Calculated properties

Q: What does HSE give for In₂Ga₂BAs₅ in Cm (uniaxial [100] strain of +2%, laterally clamped)?
A: The mean distance to the nearest neighbour is 2.361 Å, the shortest distance from In to its first shell of neighbours is 2.581 Å and the longest distance from In to its first shell of neighbours is 2.673 Å.

Q: What does r²SCAN+D4 give for lithium uranium oxide (Li₆UO₆) in R3̄m (remark: doubtful)?
A: The hole mass (harmonic mean over directions) is 2.504 m_e.

Q: What does GGA-PBEsol give for LiHTe in Pmc2₁?
A: The hole mass (harmonic mean over directions) is 0.570 m_e.

Task: estimate the HSE result for YAlO2S in P4mm (-3.6% biaxial strain in the (001) plane, other dimensions held).
Answer: onset of strong absorption (10 per μm) 5.569 eV, reflectance at 589 nm 12.33 %, refractive index at 589 nm 2.082, extinction coefficient at 589 nm 0.000, refractive index at 193 nm 2.728 and extinction coefficient at 193 nm 0.427

Q: What does r²SCAN give for intermetallic NpBi₂ in Cmce?
A: The density of states within about 0.4 eV of the Fermi level is 0.634 states/eV per atom, the spin polarisation near the Fermi level is 40.72 % and the largest spin moment on one atom is 3.819 μB.

Task: estimate the HSE06+D3 result for La₂SiBr₂ in R3̄m.
Answer: density 4.580 g/cm³, mean distance to the nearest neighbour 3.064 Å, lattice constant a 4.389 Å, lattice constant c 30.36 Å and mean distance from the Si site to its 6 nearest neighbours 3.047 Å

Task: estimate the M05-2X result for aluminum selenide (Al₂Se₅) in C2/m (under 1.5 GPa pressure).
Answer: computed smallest direct gap 4.418 eV

Q: What does rVV10 give for C26H8I2F14N2O4 in P-1?
A: The volume is 11.6 Å³/atom.

Q: What does r²SCAN give for C₁₅H₁₀Se₂ in P1̄?
A: The hole mass (harmonic mean over directions) is 5.159 m_e.

Task: estimate the r²SCAN+rVV10 result for mercury bismuth iodide (Hg₃BiI₃) in Pm (ε_[010] = -4.5%, uniaxial).
Answer: reflectance at 589 nm 30.77 %, refractive index at 589 nm 3.230, extinction coefficient at 589 nm 0.878, refractive index at 193 nm 1.667 and extinction coefficient at 193 nm 1.690

Q: What does HSE give for Ba2Pd6GaAs in R-3m?
A: The volume is 22.1 Å³/atom.

Task: estimate the PET-OMat-S (machine-learned potential) result for Mg3InTe4 in Cmmm.
Answer: bulk modulus 44 GPa

Task: estimate the rev-vdW-DF2 result for silver copper selenide (AgCuSe₆) in C2/m (under biaxial strain of +2% in the (100) plane).
Answer: density of states within about 0.2 eV of the Fermi level 0.349 states/eV per atom, energy relative to the unstrained cell 2.616 meV/atom and mean in-plane stress, positive in tension 0.863 GPa

Task: estimate the PET-OMat-S (machine-learned potential) result for calcium molybdenum fluoride (CaMoF₆) in Fm3̄m.
Answer: shear modulus (Hill average) 21.82 GPa, Young's modulus (Hill average) 57.95 GPa, elastic constant C11 142.8 GPa, elastic constant C12 12.70 GPa, elastic constant C44 8.25 GPa and Poisson's ratio (Hill average) 0.328

Task: estimate the r²SCAN result for beta-MgMoO₄ (remark: doubtful).
Answer: hole mass (harmonic mean over directions) 2.362 m_e

Task: estimate the GGA-PBEsol result for C₂H₈Cl₂N₄Te₂Zn in P1̄ (remark: doubtful).
Answer: mean electron effective mass 1.63 m_e